According to r2SCAN, a free-standing 1.23 nm diameter [001] nanowire of TiSi2 [Cmcm] (30 atoms per repeat, as Ti10Si20, 300 K, current along the wire) (remark: not checked against measurements; very sensitive to the Fermi level) has a ballistic conductance at E − E$_{F}$ = -0.2 eV of 3.89 G₀, a ballistic conductance at E − E$_{F}$ = -0.1 eV of 4.20 G₀, a ballistic conductance at E − E$_{F}$ = +0.1 eV of 6.64 G₀ and a ballistic conductance at E − E$_{F}$ = +0.2 eV of 5.87 G₀.
At the RPBE level, a regular Al-O bond near the interface of Al2O3 on Si(001) (1.8 Å into the amorphous Al2O3 from interface 1, the upper (001) face of Si against Al2O3, total charge 0, reaction: Al-O + H2O → Al-OH + H-O) (remark: one path at one site in one model; an end point may not be fully relaxed; the path dips below its start; not checked against measurements) shows an IS energy referenced to the separated reactants, neutral site and gas-phase H$_{2}$O of 0.77 eV.
At the rev-vdW-DF2 level, atomic I adsorbed on Si-terminated IrSi(011) (axes b < a < c) precovered with 5.1 F per nm² (A = 1.57 nm²) shows a d$_{min}$(I–Ir), adsorbate I to surface Ir of 2.71 Å.
According to PBEsol on HSE06 geometries, the complex formed by yttrium substituting for zirconium and carbon substituting for oxygen (Y$_{Zr}$–C$_{O}$) in HfZrO$_{4}$ [Pc] (polar orthorhombic phase, Hf and Zr in alternate (001) planes, charge 0, spin 1/2, on the O site with 2 Hf and 1 Zr at a mean 2.11 Å, about C1 symmetry, nucleus: Zr with 7 O at 2.00 to 2.27 Å and 1 C at 2.73 Å, 2.73 Å from the atom with the most spin) (remark: this charge is never the stable one) has a C$_{Q}$(⁹¹Zr) of 28.5 MHz and a Voronoi atomic spin population ρ of 0.016 electrons.
According to r2SCAN on HSE06 geometries, iron substituting for gallium (Fe$_{Ga}$) in monoclinic Ga$_{2}$O$_{3}$ (charge -1, spin 2, on the Ga site with 6 O at a mean 2.00 Å, about Cs symmetry, nucleus: Ga with 6 O at 1.95 to 2.10 Å, 3.11 Å from the atom with the most spin, mean of 2 alike) has a C$_{Q}$(⁶⁹Ga) of 13.0 MHz and a Voronoi atomic spin population ρ of 0.001 electrons.
According to PBEsol, Sn_Al at the Σ5 (310)[001] STGB of CsCl-type RhAl (solute coverage of one atom per 0.84 nm²) (remark: not checked against measurements) has a free-surface minus interface segregation energy per solute atom (Rice-Wang, negative = embrittling), with the solute at its as-cleaved surface site of -0.06 eV.
According to TASK on r2SCAN geometries, GaP (F-43m) with S on 1.56% of the P sites (3.9×10²⁰ cm⁻³) (periodic array of neutral dopants, at the undoped r2SCAN lattice, no spin-orbit coupling) (remark: not checked against measurements; the sampled k-points may miss some valleys) has an ε$_{F}$ − ε$_{c}$ of 0.140 eV.
At the ωB97M-V//ωB97X-D3(BJ) level, the gas-phase dissociative electron attachment e⁻ + CrO2Et2 → Cr(O)Et2⁻ + O (remark: not checked against measurements; unsure, as CCSD(T) disagrees; the double hybrid and the other functionals disagree) shows a thermodynamic threshold (T = 0 K) of 3.16 eV.
At the harmonic transition-state theory on optB88-vdW//rev-vdW-DF2 level, SiHF$_{2}$_ads → SiF$_{2}$_ads + H_ads on silicon-terminated Mo$_{5}$Si$_{3}$(110) (remark: the same calculation in rev-vdW-DF2 missed its lab check on barriers) shows a decadic logarithm of the forward rate coefficient in s⁻¹ at 200 °C of 5.3, a decadic logarithm of the forward rate coefficient in s⁻¹ at 300 °C of 6.7, a decadic logarithm of the forward rate coefficient in s⁻¹ at 400 °C of 7.7 and a log10 of the reverse rate constant in s⁻¹ at 300 °C, per site at unit coverages of 5.8.
At the PBEsol (partly with r2SCAN force constants) + T-matrix and Boltzmann transport level, strontium substituting for zinc (Sr$_{Zn}$) in ZnInGaO$_{4}$ [R3m] (ordered model, charge q = 0, n$_{def}$ = 1×10²⁰ cm⁻³) (remark: the same calculation in r2SCAN missed its lab check; the real, disordered material conducts heat much less well) shows a mean phonon scattering rate at 0.5 THz due solely to defect-induced IFC changes of 0.18 ns⁻¹, a mean phonon scattering rate at 1 THz due solely to defect-induced IFC changes of 3.8 ns⁻¹, a mean phonon scattering rate at 1.5 THz due solely to defect-induced IFC changes of 44 ns⁻¹, a mean phonon scattering rate at 2 THz due solely to defect-induced IFC changes of 110 ns⁻¹, a mean phonon scattering rate at 3 THz due solely to defect-induced IFC changes of 71 ns⁻¹ and a mean phonon scattering rate at 4 THz due solely to defect-induced IFC changes of 35 ns⁻¹.
According to r2SCAN+rVV10, the reaction Ge-Se + HCl → Ge-Cl + H-Se of one molecule with one Ge-Se bond in amorphous GeSe2 (at one 2.36 Å bond picked as typical, with the attacked Ge bonded to 4 Se, and the leaving Se to 2 Ge at an angle of 102° to the bond, in the product) (remark: a learned potential made the glass) has a Ge···Se separation of the attacked centre and the leaving atom of 3.09 Å, a separation between the Ge under attack and the incoming molecule's Cl of 2.18 Å, a d(Cl_molecule–H_transferred) of 4.55 Å and a d(Se_leaving–H_transferred) of 1.48 Å.
According to ωB97M-V/SMD//B3LYP-D4, the aqueous cleavage of the Sn-O bond of Sn(CH3)2(OH)-OSn(OH)2CH3 (a cluster model of a tin-oxo resist) by acid hydrolysis with H3O⁺ (3 further explicit waters, etchant at 1 mol/L, hydrolysis) (remark: this method missed its lab check; rough, as its top isn't a saddle; the metal has fewer neighbors than in many solids, so may react far more easily than its film; the metal may hold too few waters; ωB97M-V's barriers on metals are below measured ones; forms with a further bridge, which can be much lower, were left out) has a gas-phase electronic contribution to ΔG‡ at 25 °C of 69.8 kJ/mol, a continuum solvation contribution to the Gibbs energy of activation at 25 °C of -31.3 kJ/mol, a zero-point energy contribution to the Gibbs free energy of activation at 25 °C of -4.9 kJ/mol, a thermal contribution to the activation enthalpy (excluding zero-point energy) at 25 °C of 0.7 kJ/mol and an entropic component of the activation free energy (−TΔS, 25 °C) of -2.7 kJ/mol.
At the LDA on r2SCAN+rVV10 geometries level, a freestanding HfO$_{2}$ membrane with (111) faces and 6 cation layers, derived from the monoclinic P21/c polymorph (2 substitutional Al (surface-layer Hf site) and 1 V_O per 49 Å² supercell, clean slab) (remark: the same calculation in r2SCAN+rVV10 missed its lab check) shows a segregation energy E$_{seg}$ relative to the slab centre (negative = favourable) of -0.854 eV per Al.
According to B3LYP-D4/C-PCM, the second transition state in the aqueous cleavage of the Si-O bond of Si(CH3)2-O in the ring Si(CH3)2O(SiH2O)3 (a cluster model of a low-k organosilicate) by HF2⁻ (3 further explicit waters, etchant at 1 mol/L, associative path; at this point: Si-O breaks and H transfer) has a Si–O(leaving group) distance of 2.151 Å and an imaginary frequency magnitude of 139 cm⁻¹.
At the r2SCAN ΔSCF level, the complex formed by lithium substituting for gallium and boron substituting for gallium (Li$_{Ga}$–B$_{Ga}$) in wurtzite GaN (charge -2, atom: B with 4 N at 1.55 to 1.71 Å, part of the defect) (remark: such values missed their lab check, which had only other elements) shows a ΔE$_{B}$(B 1s) relative to B_Ga (q = 0) of -1.00 eV, an initial-state component of the B 1s XPS chemical shift, referenced to boron substituting for gallium in the 0 charge state of -1.03 eV and a final-state relaxation contribution to the B 1s BE shift (reference: B on the Ga sublattice at charge 0) of 0.03 eV.
At the RPBE-D3(0) on r2SCAN+rVV10 geometries level, single Cl atom on free-standing h-BN (monolayer), four-atom vacancy of one N and its three neighbours, 6 rim atoms → O (remark: r2SCAN+rVV10 missed the one such barrier measured; partly strain, at r2SCAN+rVV10's lattice constant) shows a transition-state energy for permeation relative to the free atom of 1.15 eV, an energy of the penetration transition state referenced to ½ Cl$_{2}$ of 2.45 eV and an E$_{TS}$ for crossing the sheet vs an adatom on the pristine sheet of 1.77 eV.
At the DD-r2SCAN level, carbon substituting for sulfur (C$_{S}$) in 2H-WS$_{2}$ (net spin moment: 0 μB for charge 0, 1 μB for charge -1) (remark: from an extrapolated curve; such barriers missed their lab check, and real ones can be far lower) shows a height of the crossing point above the initial-state minimum in the configuration coordinate diagram, electron capture at q = 0 of 1.24 eV and a classical activation energy for hole capture at charge -1, from the CC diagram of 0.89 eV.
At the r2SCAN on r2SCAN+rVV10 geometries level, an O atom (in C6H19N3OTa; bonded to H and Ta, and to Hf of the surface; donating an H bond to O) of the adsorbed product of the step O-Ta(NMe2)4* + H2O → O-Ta(NMe2)3(OH)* + HNMe2 (earlier: Ta(NMe2)5 binds at O-H and loses NMe2 as HNMe2) on (-111)-oriented monoclinic HfO$_{2}$ after surface hydroxylation (2.3 × 10¹⁴ terminal and 2.3 × 10¹⁴ bridging OH groups/cm²) (adsorbed at a surface density of 0.76 × 10¹⁴ per cm²) (remark: the product may have lower forms) shows an O Bader charge (ground state) of -1.31 e, an atoms-in-molecules (AIM) charge on O with the core vacancy present and its charge counted of -0.82 e and a Bader electron gain ΔN of the adsorbate in response to core ionization (overestimates the transferred charge) of 0.24.
According to r2SCAN, the recoil ejection of N from the surface of initially bare cubic TaN(100), then modified (added O: 5.2 per nm²) (T = 0 K, cell area A = 0.77 nm², outward recoil ⊥ surface, N bound to 3 substrate Ta atoms, height −0.81 Å relative to the topmost atom) (remark: not checked against measurements; r2SCAN probably overstates the slab's magnetism) has an energy to remove a neutral N atom to infinity without relaxation of 8.06 eV.
At the r2SCAN ΔSCF on r2SCAN+rVV10 geometries level, a surface Ir atom (bonded to H and 9 Ir; 0.1 Å above the adsorbate-free surface's top heavy atom) beside intact adsorbed AlHMe2 on bare Ir(111) (coverage 0.98 per nm²) (remark: its lab check passed, but had no case like this; at best metastable, as a reacted form is lower) shows a binding energy of the Ir 4f7/2 photoemission line (zero at the Fermi level, calibrated using one measured line) of 60.51 eV, an Ir 4f7/2 CLS relative to the substrate component of -0.30 eV, an initial-state contribution to the substrate-referenced iridium 4f7/2 binding-energy shift of -0.32 eV and a final-state (screening) contribution to the Ir 4f7/2 binding energy shift from the substrate line of 0.02 eV.
At the LC-ωPBE-D3(BJ)/SMD//B3LYP-D4 level, H$_{3}$PO$_{4}$-assisted hydrolysis of the Ge–Si bond in the SiGe cluster model GeH(OH)$_{2}$-SiH$_{3}$ in aqueous solution (reactants plus 3 explicit H2O, etchant conc. 1 M, direct non-adduct route) (remark: this method missed its lab check) shows a Gibbs free energy of the reactant complex relative to the separated reactants at 25 °C of 9.4 kJ/mol, a ΔG(separated reactants → TS1) at 25 °C for Ge–Si cleavage with Ge–O formation and H transfer of 170.5 kJ/mol, a ΔG(INT) relative to isolated reactants (bond cleaved, new group on central atom, T = 25 °C) of 156.9 kJ/mol, a Gibbs free energy of TS2 (2 H transfers) relative to the separated reactants at 25 °C of 170.4 kJ/mol and a G$_{rel}$ of the product complex (25 °C, reference: infinitely separated reactants) of -12.0 kJ/mol.
At the r2SCAN level, an O atom (bonded to 4 In; 3.10 Å from the defect) at interstitial H (charge +1; as a hydroxyl; nearest metals Zn at 2.4 Å, In at 2.5 Å, Zn at 2.5 Å, In at 2.9 Å and Zn at 3.1 Å) in amorphous In-Zn oxide (In:Zn = 2:1) (remark: such values missed their lab check; a learned potential made the glass) shows a ¹⁷O quadrupole coupling constant (C_Q) of -1.16 MHz and a η$_{Q}$ of 0.84.
According to LAK on r2SCAN geometries, a Ga atom (bonded to 5 O at 1.87 to 2.14 Å) in amorphous In-Ga oxide (In:Ga = 1:5) (defect-free, quenched sample 3) (remark: such values missed their lab check; a learned potential made the glass) has a ⁷¹Ga NMR quadrupolar coupling parameter C_Q of -19.2 MHz.
At the optB88-vdW on rev-vdW-DF2 geometries level, an ordered monolayer of the phosphonic acid C7H9O3P (R-PO(OH)2 → RPO3H* + ½ H2, R = benzyl) on clean Au(111) single-crystal surface (remark: not checked against measurements; without the herringbone reconstruction; a small difference, which magnifies errors) shows an incremental reaction energy per added molecule (3.43 → 3.92 nm⁻², negative if exothermic) of -0.5 eV and an incremental reaction energy per added molecule (3.92 → 4.58 nm⁻², negative if exothermic) of -1.2 eV.